Compound & Space group & System & Method & Remark & Solution energy (against bulk Y and bulk Hf) [eV] \\
\hline
HfN & Fm-3m & Y on Hf's site & optB86b-vdW on r2SCAN geometries & not checked against measurements & -0.09 \\